SiMe3Cl adsorbed on α-cristobalite SiO2(101) with 4.9 NH2 per nm², coverage 0.61 per nm², intact by r²SCAN+rVV10 (remark: the surface is metastable, as it has a lower form) => d_min(Cl_ads···H_surf), nonbonded 2.69 Å, largest-magnitude change in Si-Cl bond length on adsorption (signed) 0.022 Å
amorphous Si3N4 substrate covered with NH2 at 4.3 per nm² and NH at 4.3 per nm², etch step (*N)2(*NH)SiF + HF(g) + HF(g) → (*N)(*NH)SiF2 + *NH + HF(g) (HF breaking the Si-N back bond (to *N), with a second HF as the proton's relay), at the Si that starts bonded to F at 1.61, N at 1.70, N at 1.78 and N at 1.82 Å, whose 1.78 Å bond breaks, 1.16 nm² cell by r²SCAN+rVV10 (remark: its edge-sharing tetrahedra may be unusually reactive; one patch of a glass that a learned potential made; one site of one small amorphous model; the surface is metastable, as it has a lower form) => vacuum-aligned highest occupied level of the product slab, free of gaseous products -4.82 eV, vacuum-referenced energy of the slab's lowest unoccupied state after reaction and desorption of any volatile product -0.87 eV, change in perpendicular dipole moment per cell from the starting surface to the end of the step (positive towards the vacuum, any evolved gas removed) -0.01 e Å
Si(100)-(2×1):H with one H per dimer atom, etch step (*Si)2(*SiH)Si• + PF5(g) → (*Si)2(*SiH)SiF + PF4(g) (the dangling bond taking F from PF5), 1.18 nm² cell by RPBE//r²SCAN+rVV10 (remark: r2SCAN+rVV10 missed its lab check on barriers; other bonds change too; semilocal DFT tends to lower or remove radicals' barriers) => E_a (from the adsorbed state) 0.39 eV, transition-state energy relative to the separated reactants 0.62 eV, reverse activation energy relative to the adsorbed products 0.60 eV, overall energy barrier (largest increase from any state to a subsequent one, including desorption) 0.62 eV
InP (indium phosphide) in F-43m, cubic, indium vacancy in the core of the 30° In-core Shockley partial, Burgers vector 1/6⟨112⟩, line along ⟨110⟩, glide plane (111), core structure: glide set, with its core atoms paired along the line, one defect per 16.7 Å of line by r²SCAN (remark: this method missed its lab check in Si; the core shifts or is rebuilt, so it depends on the defects' spacing; includes the potential of a charged line, which depends on the cell; a neighbour fills the vacancy at the core or in the bulk) => dislocation binding energy for a Fermi level 0.56 eV above the valence band maximum, positive if attractive 1.93 eV, dislocation binding energy for a Fermi level 1.01 eV above the valence band maximum, positive if attractive 1.50 eV
non-crystalline Ga2O3, O atom (bonded to 4 Ga; 3.74 Å from the defect) at an O vacancy (charge +2; the missing O was bonded to 3 Ga; nearest metals Ga at 1.9 Å, Ga at 1.9 Å, Ga at 2.0 Å, Ga at 3.1 Å and Ga at 3.2 Å) by HSE06 on r²SCAN geometries (remark: such values missed their lab check; a learned potential made the glass) => ¹⁷O quadrupolar coupling constant C_Q 2.57 MHz
non-polar Pbcn phase of HfO2 with 6.25% of the cations replaced by Gd and 1.56% of the O sites vacant for charge compensation, clamped to the polar phase's (001) plane at -2% biaxial strain, in its own lowest orientation, one quasi-random Hf30Gd2O63 cell by HSE06 on r²SCAN+rVV10 geometries (remark: not checked against measurements; 4f levels left out) => E_HOMO − E_HOMO(polar Pca2_1 film), anion-aligned -0.31 eV, ΔE_CBM vs polar Pca21 film (anion alignment) -0.27 eV
O vacancy with 2 N in place of 2 O beside it near the interface of amorphous SiO2 on β-Ga2O3(-201), 1.0 Å into the β-Ga2O3 from interface 1 by HSE06 (remark: one site in one model; one charge is only metastable; the defect moves or rebonds away from this site; includes a wider rearrangement of the stack; this method missed its lab check) => (0/-1) CTL referenced to the VBM of β-Ga2O3 5.70 eV, (0/-2) CTL referenced to the VBM of β-Ga2O3 4.88 eV
bare amorphous Al2O3, surface Al atom (bonded to 4 O; 2.4 Å below the adsorbate-free surface's top heavy atom) beside intact adsorbed AlCl3, coverage 0.90 per nm² by PBEsol ΔSCF on r²SCAN+rVV10 geometries (remark: its lab check passed, but had no case like this; one small patch, and a learned potential made the glass; partly dissociated, with a bond stretched by over 18%; its calibration, in a metal, may not carry over; a bond of the surface opens) => Al 2p3/2 BE (vs. E_vac of the adsorbate-free surface, one-point calibration to experiment) 80.33 eV
single aluminum atom supported on bare m-HfO2(-111) by r²SCAN+rVV10 (remark: this method missed its lab check on metal adatoms) => adatom adsorption energy, E_ads = E(slab+atom) − E(slab) − E(atom) -2.528 eV
zinc-blende GaP in F-43m, Si on Ga's site next to a vacancy of Ga, charge -2, Cs symmetry, local vibrational mode: the 4th highest of 4, mostly of atoms other than the defect's Si, in a phonon gap by r²SCAN (remark: its lab check passed, but had no case like this) => harmonic vibrational frequency 282 cm^-1, wavenumber ν̃ in the harmonic approximation (Si-30 replacing Si-28 on the defect's Si site) 282 cm^-1
the reaction Ir(CH2CHCH2)(CO)3(g) + 17/4 O2(g) → Ir(s) + 3 CO2(g) + 3 CO(g) + 5/2 H2O(g) by RPBE//rev-vdW-DF2 (remark: this method missed its lab check, putting depositions too far uphill) => ZPE-uncorrected reaction energy (electronic energies only) -15.78 eV, ΔG at 200 °C with each gas at 1 bar -17.82 eV, ΔG at 300 °C with each gas at 1 bar -18.24 eV, ΔG at 400 °C with each gas at 1 bar -18.65 eV
monocation [Ce(C8H4O4)(H2O)8]⁺ in water solution, tricapped trigonal prismatic, doublet, ligand bound by 1 carboxyl O; ligand, in any protonation state: phthalate by ωB97M-V/SMD//B3LYP-D4 with no outer waters => ε_HOMO -8.936 eV, E_LUMO (possibly a diffuse state) 0.330 eV, continuum-model energy of solvation -493.2 kJ/mol, dipole moment relative to the centre of mass 24.18 D
amorphous In-Ga-Zn oxide (In:Ga:Zn = 1:4:1), O atom (of a hydroxyl; neighbours Zn at 1.91 Å (which has 4 O), In at 2.18 Å (6 O); H at 0.973 Å; 0.97 Å from the defect) at interstitial H (charge +1; as a hydroxyl; nearest metals Zn at 2.4 Å, Ga at 2.6 Å, In at 2.7 Å, Ga at 2.9 Å and Ga at 3.3 Å), 1 eV broadening, energy scale calibrated to ZnO's measured peak by r²SCAN with a full core hole (remark: such values missed their lab check; a learned potential made the glass) => oxygen K-edge XAS onset (0.25 Mb cross-section threshold) 533.64 eV, center of mass of the O K-edge XAS spectrum between 528 and 548 eV 539.14 eV, O K-edge NEXAFS peak position (1st of 2) 535.7 eV, hν at the 2nd of 2 O K-edge absorption maxima 539.0 eV
otherwise clean Si(001)-2×1, with one C atom in the nearest like top site that isn't bonded to the site, reaction SiH3* → SiH2* + H* (decomposition of an adsorbed fragment; the group's H moves to a surface Si atom that is three or more bonds from its site) at the two atoms of one dimer (Si-SiH3 and Si-H), 2.36 nm² cell by RPBE//r²SCAN+rVV10 (remark: not checked against measurements; a bare dimer is flat rather than buckled in some state) => reaction energy, E(products) − E(reactants) 0.75 eV, ΔE_r (product at best site found) -0.61 eV
gas-phase protolysis Ti(CH3)2Cp2 + HCl → Ti(CH3)Cp2Cl + CH4 by PBE0-D3(BJ)//ωB97X-D3(BJ) (remark: the same calculation in ωB97M-V missed its lab check on transition metals' reaction enthalpies) => enthalpy change from reactants to products at 298 K -189.1 kJ/mol
amorphous ternary oxide containing gallium and zinc in a mole ratio of 1 to 2, O atom (bonded to 1 Ga and 2 Zn; 3.53 Å from the defect) at an O vacancy (charge +2; the missing O was bonded to 4 Zn; nearest metals Zn at 2.2 Å, Zn at 2.6 Å, Zn at 2.8 Å, Ga at 3.1 Å and Zn at 3.3 Å) by r²SCAN (remark: not checked against measurements; a learned potential made the glass; includes a lasting rearrangement of the glass; without the cell's charged background, about 0.2 eV higher per unit of positive charge; with the core hole its sign may differ) => initial-state O 1s core-level shift (CLS) from the mean O binding energy in the defect-free film -0.69 eV, initial-state ΔBE(O 1s) vs. the same atom without the defect 0.08 eV
interstitial hydrogen in amorphous indium–gallium–tin–zinc oxide, In:Ga:Sn:Zn = 2:1:1:2, 145-atom sample no. 6, Fermi level at the conduction band minimum, against ½H2 by r²SCAN (remark: a learned potential made the glass; not checked against measurements; the trap may ionise in a larger cell; includes a lasting rearrangement of the glass) => minimum formation energy across sites in the -1 charge state (O–H configuration with two electrons trapped nearby) 0.50 eV
reaction H2O2 + SiF(OH)2(GeH3) → H2O + SiF(OH)2(OGeH3) in aqueous solution, undissociated molecules at 1 mol/L in pure water, no explicit solvent by PBE0-D3(BJ)/SMD//B3LYP-D4 (remark: checked against only a few measurements) => Δ_rG(25 °C) -451.1 kJ/mol
*MoOF4 → *MoOF3 + *F on Mo(110) predosed with aluminum to 14.3 atoms nm⁻², 1.12 nm² cell by harmonic transition-state theory on rev-vdW-DF2 (remark: this method missed its lab check on clean surfaces' barriers; may be too fast, as any rise to the separated fragments isn't counted) => log10 of the fraction of gas-phase collisions with the surface that lead to reaction at 300 °C 0.0
single Ru atom adsorbed at a close-packed step of V(110) by PBEsol (remark: the same calculation in r2SCAN+rVV10 missed its lab check on metal adatoms) => ΔE_ads at the bottom of the step, from the free atom (negative for exothermic adsorption) -8.330 eV
wurtzite GaN in P63mc, interstitial Ag, charge +1, atom: Ga with 4 N at 1.86 to 2.11 Å, 1 Ag at 2.29 Å and 3 Ga at 2.58 to 2.68 Å, part of the defect by HSE06 ΔSCF on r²SCAN geometries (remark: such values missed their lab check, which had only other elements) => E_B(Ga 2p) − E_B(Ga 2p, perfect crystal) 1.23 eV
monoclinic ZrO2 in P21/c, Cl on O's site next to Ta on Zr's site, charge 0, spin 1, on the O site with 3 Zr at a mean 2.09 Å, about C1 symmetry, nucleus: O with 2 Zr at 2.05 to 2.08 Å and 1 Ta at 2.14 Å, 2.14 Å from the atom with the most spin by PBEsol on HSE06 geometries => isotropic ¹⁷O hyperfine constant A_iso 2.53 MHz, ¹⁷O anisotropic HFCC A_aniso (A∥ = A_iso + 2A_aniso) 1.14 MHz, ¹⁷O C_Q -2.06 MHz, Voronoi atomic spin population ρ 0.064 electrons
Rh in Fm-3m, cleavage through a sheet of Hf on Rh sites in the (111) plane, 4.0 Hf per nm² or 1 per 4 primitive cells of the plane, neutral cell, cut between atomic planes 2.19 Å apart, with Hf on the relaxed surface after cleaving by r²SCAN (remark: r2SCAN probably overstates the clean faces' magnetism) => partial charge on hafnium from Bader analysis 1.66 e, minimum Hf-Rh distance 2.69 Å, height of hafnium relative to the outermost substrate atom 0.13 Å
Al(C2H5)3* → Al(C2H5)2* + C2H5* over Al-terminated θ-phase CuAl2(001), hfac precoverage 1.1 nm⁻², 1.83 nm² cell, hfac: hexafluoroacetylacetonate by r²SCAN+rVV10//rev-vdW-DF2 (remark: the same calculation in rev-vdW-DF2 missed its lab check on clean surfaces' barriers; the surface itself rearranges; the clean surface's cell may differ in width) => ΔE_TS relative to the clean surface (gas-phase reference for both) 0.16 eV
uncoated rutile-phase TiO2(110), ordered monolayer of the carboxylic acid C12H22O2 (R-COOH → RCOO* + H*, R = undec-10-enyl, H* on a surface anion) by optB88-vdW on rev-vdW-DF2 geometries (remark: not checked against measurements; sensitive to the slab's thickness; a small difference, which magnifies errors; at one density or more, protons moved, so the layer isn't quite the equation's product) => ΔE per added molecule (2.61 → 3.49 molecules/nm², ΔE < 0 favorable) -2.7 eV
solid Ti(OCH2tBu)2(C6H6NO)2 (C6H6NO has SMILES [O-]Cc1ccccn1), molecular crystal, space group Cc, 2 formula units per primitive cell by PBE0-D4//rev-vdW-DF2 (remark: the same calculation in rev-vdW-DF2 missed its lab check on differences between like compounds) => energy of sublimation in the static-lattice approximation 159.0 kJ/mol, ΔH_sub(298 K) estimated as ΔE_static − 2RT 154.1 kJ/mol, D4 dispersion contribution to the static sublimation energy 158.1 kJ/mol
polar Pca2₁ phase of Hf0.5Zr0.5O2 with 3.12 cat.% Sr and compensating vacancies on 1.56% of O sites, (001) film at +1% biaxial strain, one quasi-random Zr16Hf15SrO63 cell, lowest unconstrained path found for polarization reversal in 32 formula units by r²SCAN+rVV10 (remark: not checked against measurements) => ferroelectric switching barrier 30.2 meV per formula unit
gas-phase protolysis MoH2(EtCp)2 + CH3OH → MoH(CH3O)(EtCp)2 + H2 by ωB97M-V//ωB97X-D3(BJ) (remark: this method missed its lab check on activation energies) => 298 K activation enthalpy for the singlet channel measured from the separated-reactant asymptote 222.4 kJ/mol
zinc-blende SiGe in F-43m, cubic, B-vacancy pair (B_Si–V_Si), an ordered alloy, net spin 1 μB at charge 0 and 2 μB at charge -1 by HSE06 + one-dimensional multiphonon theory (remark: the spin is unsure; from an extrapolated curve; other routes probably dominate; such values missed their lab check badly, and real capture can be far faster) => direct multiphonon electron capture cross-section at room temperature, charge state 0 4.6e-22 cm², direct multiphonon electron capture cross-section at 450 K, charge state 0 5.9e-20 cm², electron capture coefficient C_n at room temperature by direct multiphonon capture, initial charge state 0 9.4e-15 cm³/s, thermal activation energy of σ_n near 300 K, electron capture at q = 0 0.35 eV
CuBe in Pm-3m, in shear on (110) along [001], other stresses relaxed by r²SCAN => shear component of the Cauchy stress at an imposed shear strain of 1.4% 1.95 GPa, shear component of the Cauchy stress at an imposed shear strain of 3.5% 4.81 GPa, shear component of the Cauchy stress at an imposed shear strain of 7% 9.22 GPa, shear component of the Cauchy stress at an imposed shear strain of 10.5% 12.8 GPa
an O vacancy near the interface of Al2O3 on In0.5Ga0.5As(110), 2.5 Å into the amorphous Al2O3 from interface 2, the lower (110) face of In0.5Ga0.5As against Al2O3, at a site bonded to 3 Al, Fermi level at the VBM of In0.5Ga0.5As, against O2 molecules by HISS (remark: one site in one model; not converged with the cell's size; not checked against measurements) => formation energy, charge state +1 6.26 eV, formation energy, charge state 0 5.78 eV
amorphous ternary oxide containing indium and zinc in a mole ratio of 5 to 1, O atom (bonded to 4 In; 3.22 Å from the defect) at an O vacancy holding one H (charge -1; as H on metal; the missing O was bonded to 3 In; nearest metals In at 1.7 Å, In at 1.9 Å, In at 2.3 Å, Zn at 3.0 Å and In at 3.8 Å) by r²SCAN (remark: such values missed their lab check; a learned potential made the glass; it may ionize in a larger cell; metals trap two of the electrons, and in HSE06 such forms are almost never as stable as charge +1) => ¹⁷O quadrupolar coupling constant C_Q 1.50 MHz, asymmetry parameter of the nuclear quadrupole interaction 0.59